Computed values

When monolayer MoS2, after replacing 2.9 S per nm² by O (1.40 nm² cell) is calculated with r2SCAN+rVV10 (remark: from a provisional projection), the mean O-Mo ICOHP for added O bonded to 3 Mo is -3.70 eV and the ICOBI bond index of the O–Mo bonds, averaged over added O with Mo coordination number 3 is 0.56.